DFT results

compound & functional & result \\
\hline
CH3|Ge2|Br at +0.45% strain with 6×10¹² holes per cm² & r²SCAN & Stark shift of the gap -34 meV \\
CN|Ge1Si1|Cl at −3% strain with 8.3×10¹² electrons per cm² & our DFT code (LDA, rigid bands) & Stark shift of the gap 50 meV; capacitance-equivalent thickness 1.76 nm \\
H|Si1Ge1|Br at −3% strain with 5×10¹² holes per cm² & VASP (PBE, rigid bands) & Stark shift of the gap -70 meV; capacitance-equivalent thickness 1.79 nm \\